r2SCAN molecular dynamics run on SiO₂, O primary knock-on atom (PKA), α-quartz form, 0 K, 180-atom system, one knock-on event transferring 13.1 eV in the [-0.78 1 -0.22 -0.16] direction to an atom with 2 bonded Si neighbours, aimed 89° away from one, initial line of flight missing the O site 3.5 Å ahead by 0.8 Å finished: time to peak potential energy = 64.8 fs, distance between the recoiling atom and its original site at the time of maximum PE = 2.68 Å, shortest O-O interatomic distance in the supercell during the trajectory = 1.39 Å, shortest O-Si interatomic distance in the supercell during the trajectory = 1.53 Å, shortest Si-Si interatomic distance in the supercell during the trajectory = 2.34 Å
r2SCAN molecular dynamics run on Si3N4, recoiling N atom, β-Si3N4 structure, on a threefold axis, bonded to 3 Si, 182-atom cell at 0 K, kicked about 3° off the line of one of its bonds, away from that neighbour, 58° from pointing at a bonded neighbour, 92° from the c axis, on a line that passes 1.2 Å from the N atom 2.5 Å ahead, one trajectory after a recoil of 17.2 eV finished: time to peak potential energy = 55.8 fs, distance between the recoiling atom and its original site at the time of maximum PE = 2.52 Å, shortest N-N interatomic distance in the supercell during the trajectory = 1.31 Å, shortest N-Si interatomic distance in the supercell during the trajectory = 1.49 Å, shortest Si-Si interatomic distance in the supercell during the trajectory = 2.44 Å
r2SCAN molecular dynamics run on Si (Fd-3m), Si primary knock-on atom (PKA), PKA coordinated by 4 Si, 144-atom supercell, 0 K, recoil direction [0.78 0.26 1], 25° from the direction to a bonded neighbor, impact parameter 0.9 Å with the Si atom 3.7 Å ahead, single trajectory, PKA energy 20.6 eV finished: time to peak potential energy = 101.6 fs, distance between the recoiling atom and its original site at the time of maximum PE = 2.90 Å, shortest Si-Si interatomic distance in the supercell during the trajectory = 1.64 Å
r2SCAN molecular dynamics run on C (Fd-3m), C primary knock-on atom (PKA), one simulation of a primary knock-on atom with 4 bonds to carbon, 0 K cell of 184 atoms, launched with 35.7 eV roughly 3° off [111] and 3° from head-on toward a bonded neighbor, launch line passing 0.1 Å from the carbon atom 1.5 Å ahead finished: time to peak potential energy = 25.8 fs, distance between the recoiling atom and its original site at the time of maximum PE = 0.67 Å, shortest C-C interatomic distance in the supercell during the trajectory = 0.91 Å
r2SCAN molecular dynamics run on SiC (F-43m), C primary knock-on atom (PKA), E_recoil = 22.6 eV, single run, T = 0 K, N = 184 atoms, CN = 4 (Si), PKA direction [1 0.08 0.09], 55° off the PKA→Si bond vector, impact parameter b = 0.5 Å to C 4.3 Å ahead finished: time to peak potential energy = 30.4 fs, distance between the recoiling atom and its original site at the time of maximum PE = 2.99 Å, shortest C-C interatomic distance in the supercell during the trajectory = 1.27 Å, shortest C-Si interatomic distance in the supercell during the trajectory = 1.43 Å, shortest Si-Si interatomic distance in the supercell during the trajectory = 2.27 Å
r2SCAN molecular dynamics run on AlN (P6₃mc), N primary knock-on atom (PKA), wurtzite phase, 117 eV PKA bonded to 4 Al, 192 atoms, T = 0 K, launched ~3° off [000-1] and 3° off the vector to a bonded neighbor, aimed to miss the Al atom 1.9 Å ahead by 0.1 Å, one MD run finished: time to peak potential energy = 58.8 fs, distance between the recoiling atom and its original site at the time of maximum PE = 2.11 Å, shortest Al-Al interatomic distance in the supercell during the trajectory = 1.74 Å, shortest Al-N interatomic distance in the supercell during the trajectory = 0.78 Å, shortest N-N interatomic distance in the supercell during the trajectory = 1.23 Å
r2SCAN molecular dynamics run on MgO (Fm-3m), recoiling O atom, bonded to 6 Mg, 184-atom cell at 0 K, kicked about 3° off [100], 3° from pointing at a bonded neighbour, on a line that passes 0.1 Å from the Mg atom 2.1 Å ahead, one trajectory after a recoil of 106 eV finished: time to peak potential energy = 4.6 fs, distance between the recoiling atom and its original site at the time of maximum PE = 1.41 Å, shortest Mg-Mg interatomic distance in the supercell during the trajectory = 1.66 Å, shortest Mg-O interatomic distance in the supercell during the trajectory = 0.82 Å, shortest O-O interatomic distance in the supercell during the trajectory = 1.72 Å
r2SCAN molecular dynamics run on Al₂O₃, O primary knock-on atom (PKA), corundum, PKA CN = 4 (Al), N = 190 atoms, T = 0 K, impulse ~3° off [-1010] and 48° off a PKA→ligand vector, impact parameter b = 0.1 Å for the O atom 2.5 Å ahead, one MD run with E_PKA = 22.6 eV finished: time to peak potential energy = 60.3 fs, distance between the recoiling atom and its original site at the time of maximum PE = 2.03 Å, shortest Al-Al interatomic distance in the supercell during the trajectory = 2.43 Å, shortest Al-O interatomic distance in the supercell during the trajectory = 1.47 Å, shortest O-O interatomic distance in the supercell during the trajectory = 1.36 Å